First-principles data

Crystal & Symmetry & Case & Functional & Remark & Near-Fermi-level density of states (DOS, window half-width ≈ 0.4 eV) [states/eV per atom] \\
\hline
monoclinic Al₅Zn₃ & No. 10 & - & DFT (PBEsol) & doubtful: the k-mesh, or the interpolation on it, may be too coarse & 0.323 \\
hexagonal WHfN₂ & No. 187 & neutral oxygen interstitial defect (Oᵢ), 36-atom simulation cell & BLYP & - & 0.167 \\